{"formula": "SnCo₃Nb₂", "sg": "P6₃/mmc, no. 194", "xc": "HSE", "remark": "doubtful: it includes the strain energy of another functional's geometry", "ΔEf [eV/atom]": 0.28}
{"formula": "Zn₂Cd₂S₃Se", "sg": "Fmm2, no. 42", "xc": "HSE", "remark": "doubtful: it includes the strain energy of another functional's geometry", "ΔEf [eV/atom]": -0.85}